Calculated properties

When Chevrel-phase KMo₆S₈ is calculated with r2SCAN meta-GGA, the maximum ρλ over the transport axes is 46.6 ×10⁻¹⁶ Ω m² and the current spin polarization is 8 %.